SnPbK₂O₃ (space group C2, no. 5), +1% (001) biaxial strain by HSE06@PBE (remark: doubtful: the step to a band edge, which was taken from another method's bands, may not hold here) -> computed direct band gap 1.914 eV
Na₂H₂OSe (space group Pm, no. 6) by SevenNet-l3i5 (machine-learned potential) -> cell volume per atom 17.7 A^3/atom
Ga₂AlIn₃P₆ (space group P31m, no. 157) by PET-OMAD-S (machine-learned potential) (remark: without LO-TO splitting) -> top zone-centre optical mode 402 cm⁻¹
hcp palladium by PBE -> near-Fermi-level density of states (DOS, window half-width ≈ 0.2 eV) 2.276 states/eV per atom, mean carrier speed at the Fermi energy 2.527 10⁵ m/s
MoW₇ (space group P4̄m2, no. 115), +1.6% [001] uniaxial strain by PBE -> computed band-gap energy 0.00 eV
BiSb₃Se₂Te₄ (space group Imm2, no. 44) by PBEsol -> formation energy per atom -0.02 eV per atom
Si2CO6 (space group C222) by revPBE -> computed direct band gap 6.519 eV
Sc3InN4 (space group P4/mmm), -2% uniaxial strain along [100] by PBEsol -> lowest Γ-point phonon frequency excluding acoustic modes (imaginary reported as negative) 115.0 cm⁻¹
In₃PdNi₂ (space group Cmmm, no. 65), +3% (001) biaxial strain by BLYP -> near-Fermi-level density of states (DOS, window half-width ≈ 0.2 eV) 0.556 states/eV per atom
rutile SnO2 (space group P42/mnm), +2.4% biaxial strain in the (110) plane by rigid-ion Morse (force field) -> lowest Γ-point phonon frequency excluding acoustic modes (imaginary reported as negative) 164.6 cm⁻¹
Fe₃Li₂TeO₈ (space group P6₃mc, no. 186), at 3 gigapascals by PBE -> volume change -3.283 %
WMoO6 (space group P4mm), +1.6% uniaxial strain along [100], other dimensions held by BLYP (remark: doubtful: the gap is so narrow that the bands may be crossed or inverted) -> computed band-gap energy 0.03 eV
NbTaN₂ (space group P6̄m2, no. 187), P6̄m2 chemical order, 25% hetero-pairs by PET-MAD-S 1.6 (machine-learned potential) -> S-wave velocity of the polycrystalline material 3.941 km s⁻¹, elastic-constant Debye temperature TD 589.7 K
Rh₃Ti (space group Pm3̄m, no. 221) by PBEsol -> formation energy per atom -0.64 eV per atom
TaBiBa₂O₆ (space group R3̄, no. 148), -1.6% (0001) biaxial strain by PBEsol -> cell volume per atom 15.3 A^3/atom
Zn₄MgTe₅ (space group R3m, no. 160) by r2SCAN+D3(BJ) -> electron band mass 0.13 m_e
ZrSiC2 (space group R3m) by WC -> computed direct band gap 0.980 eV
buetschliite (CaK₂C₂O₆), -1.5% (0001) biaxial strain by mBJ -> electron band mass 1.28 m_e
Ba₈Sb₄OH₂ (space group I4/mmm, no. 139) by r2SCAN -> bulk elastic modulus 35 GPa
Mo₄S₄Se₃Te (space group P3m1, no. 156) by PBE+D3(BJ) -> formation energy per atom -0.77 eV per atom
Cu5ZnO6 (space group Amm2) by r2SCAN -> cell volume per atom 10.6 A^3/atom
CaSr₃Se₄ (space group Cmmm, no. 65), -2.4% (001) biaxial strain by r2SCANh -> computed band-gap energy 3.04 eV
Tl₂EuNa (space group P4/mmm, no. 123) by PBE (remark: doubtful) -> mean carrier speed at the Fermi energy 4.020 10⁵ m/s, DOS spin polarization near EF 16.89 %
ZnNi₃Ru₂ (space group P4/mmm, no. 123) by MACE-MPA-0 (machine-learned potential) -> polycrystalline shear modulus in the Voigt-Reuss-Hill approximation 98.74 GPa, VRH Young's modulus 256.3 GPa, elastic modulus C11 333.6 GPa, elastic modulus C12 137.3 GPa, elastic modulus C13 169.8 GPa, elastic modulus C33 281.5 GPa